| formula | symmetry | case | method | ionization potential [eV] |
|---|---|---|---|---|
| In3Al2P5 | C2 | (100) surface, 4.5 Å film | r²SCAN | 5.7 |